DFT results

crystal & system & theory & remark & infrared intensity (per cell, summed over both in-plane directions) [km/mol] \\
\hline
(101)-oriented alpha-cristobalite SiO$_2$ with 4.9 Q3 Si-OH surface sites per nm² & band of the symmetric Si-O stretch of O bonded to two Si (mixed with the Si-C stretch of CH2 bonded to C and Si; skeletal bend at Si bonded to C and three O; one mode per cell) at the reacting site after the step O-H* + Si(nPr)(OMe)3 → O-Si(nPr)(OMe)2* + MeOH, slab model with a cell area of 1.6 nm² & DFT (PBEsol) & not checked against measurements; the product may have lower forms; less sure, as it couples to atoms that were held; rough, from few k-points & 68 \\